{"formula": "dissociation of SnFI into SnF and I in the gas phase", "xc": "ωB97M-V//ωB97X-D3(BJ)", "remark": "not checked against measurements", "bond cleavage energy at 0 K [eV]": 2.68}
{"formula": "α-cristobalite SiO2(101) surface with 4.9 single silanol groups per nm²", "case": "surface O atom (bonded to Si, and to Si of the adsorbate; level with the adsorbate-free surface's top heavy atom) beside the adsorbed product of the step O-H* + SiH(NMe2)3 → O-Si(NMe2)3* + H2, coverage 0.61 per nm²", "xc": "r2SCAN+rVV10", "remark": "the product may have lower forms", "d_O-Si [Å]": 1.60, "bond length between surface O and adsorbate Si [Å]": 1.64}
{"formula": "bare (0001) surface of α-Al2O3", "case": "C atom (bonded to 3 H and N; one of 2 alike) of intact adsorbed HNMe2, coverage 0.73 per nm²", "xc": "r2SCAN+rVV10", "d_C-H [Å]": 1.09, "d_C-N [Å]": 1.48, "vertical offset Δz from the highest non-H atom of the pre-adsorption surface [Å]": 2.8}
{"formula": "amorphous InGaZnO4 with a low mass density of 4.75 g cm⁻³", "case": "Zn atom (bonded to 4 O; 3.98 Å from the defect) at an O vacancy (charge 0; the missing O was bonded to 1 In, 1 Ga and 1 Zn; nearest metals In at 1.6 Å, Ga at 1.7 Å, Zn at 1.8 Å, In at 3.7 Å and Zn at 4.0 Å)", "xc": "r2SCAN", "remark": "such values missed their lab check; a learned potential made the glass", "C_Q(⁶⁷Zn) [MHz]": 15.4, "EFG asymmetry parameter η": 0.89}
{"formula": "otherwise H-terminated 4H-SiC(000-1)", "case": "reaction N2(g) → N2* (addition to dangling bonds; one N atom bonds to each site) at two neighbouring top atoms (bare C and bare C), 0.98 nm² cell", "xc": "transition-state theory on RPBE//r2SCAN+rVV10", "remark": "r2SCAN+rVV10 missed its lab check on barriers; a spin crossing wasn't calculated; its electronic state is in doubt", "log10 r (r in s⁻¹ per free site), from the gas phase at 1 Torr and 1100 °C": 0.1, "log10 r (r in s⁻¹ per free site), from the gas phase at 1 Torr and 1350 °C": 0.7, "log10 r (r in s⁻¹ per free site), from the gas phase at 1 Torr and 1600 °C": 1.1}
{"formula": "SiH(NMe2)3 adsorbed on hydroxylated monoclinic HfO2(-111), with 2.3 terminal OH and 2.3 bridging OH per nm²", "case": "coverage 0.76 per nm², intact", "xc": "r2SCAN+rVV10", "shortest bond from adsorbate N to surface Hf [Å]": 2.53, "min. d(H···N), H-bond with surface O-H as the donor [Å]": 2.15, "largest Si-N bond length change, adsorbed minus free molecule [Å]": 0.100, "largest C-N bond length change, adsorbed minus free molecule [Å]": 0.045, "largest C-H bond length change, adsorbed minus free molecule [Å]": -0.012}
{"formula": "a-InGaZnO (In:Ga:Zn = 2:1:1)", "case": "O atom (of a hydroxyl; neighbours Ga at 1.87 Å (which has 4 O), Ga at 1.94 Å (6 O); H at 1.007 Å; 1.01 Å from the defect) at interstitial H (charge +1; as a hydroxyl; nearest metals Ga at 2.3 Å, In at 2.4 Å, Ga at 2.5 Å, Ga at 2.8 Å and In at 3.0 Å)", "xc": "r2SCAN", "remark": "such values missed their lab check; a learned potential made the glass", "electric quadrupole coupling constant C_Q of the O-17 nucleus [MHz]": 5.95, "EFG asymmetry parameter η": 0.39}
{"formula": "a shorted capacitor of polar (Pca21) Hf0.5Zr0.5O2 (001) between Mo(110) electrodes", "case": "8 cation planes thick, ordered alloy, bcc Mo strained to fit the film, abrupt single-domain model, polarization counted from cubic fluorite, with 1/6 O added for each outermost cation at its top interface, at the bottom electrode", "xc": "PBEsol on r2SCAN+rVV10 geometries", "remark": "the same calculation in r2SCAN+rVV10 missed its lab check; includes any change in the interface's bonding", "n-type Schottky barrier for P away from the electrode relative to P toward it [eV]": 0.10}
{"formula": "Cu(111) with adsorbed CH3CN", "xc": "detailed balance with unit sticking on r2SCAN+rVV10//rev-vdW-DF2", "remark": "the same calculation in rev-vdW-DF2 missed its lab check on binding energies", "log10(kd/s⁻¹) for desorption at 200 °C": 8.7, "log10(kd/s⁻¹) for desorption at 300 °C": 9.7, "log10(kd/s⁻¹) for desorption at 400 °C": 10.4}
{"formula": "m-Hf0.5Zr0.5O2 (111) slab in vacuum (P21/c, 8 cation layers)", "case": "Hf and Zr in alternate planes, with 4 H2O taken up on each face per 49 Å² cell", "xc": "r2SCAN+rVV10", "remark": "the same calculation in HSE06 missed its lab check; sensitive to the arrangement of H; the k-mesh can miss a band edge", "bulk-referenced IP of the surface with the higher vacuum energy [eV]": 6.44, "bulk-referenced ionization potential on the side with the lower vacuum level [eV]": 6.30}
{"formula": "amorphous In-Zn oxide (In:Zn = 1:1)", "case": "O atom (neighbours Zn at 2.06 Å (which has 4 O), Zn at 2.15 Å (5 O), In at 2.18 Å (6 O), In at 2.28 Å (5 O); 2.84 Å from the defect) at an O vacancy (charge +1; the missing O was bonded to 2 In and 1 Zn; nearest metals In at 1.9 Å, In at 2.0 Å, Zn at 2.1 Å, Zn at 3.4 Å and Zn at 3.4 Å)", "xc": "r2SCAN", "remark": "not checked against measurements; a learned potential made the glass; it may ionize in a larger cell; this form is never the stable one in HSE06", "¹⁷O isotropic hfcc [MHz]": -73.0, "smallest-magnitude ¹⁷O A-tensor principal component [MHz]": -60.0, "¹⁷O hyperfine coupling Ayy (intermediate-magnitude principal value) [MHz]": -61.0, "principal ¹⁷O HFCC (largest in magnitude) [MHz]": -97.0}
{"formula": "monoclinic zirconia", "case": "Rh incorporated on the Zr sublattice (Rh_{Zr})", "xc": "HSE06", "remark": "less sure for a partly filled d or f shell; the host's gap may be too narrow", "(+/0) thermodynamic transition level above the valence band edge [eV]": 1.06, "(+/0) thermodynamic transition level below the conduction band edge [eV]": 4.20, "(0/-) thermodynamic transition level above the valence band edge [eV]": 1.81, "(0/-) thermodynamic transition level below the conduction band edge [eV]": 3.46}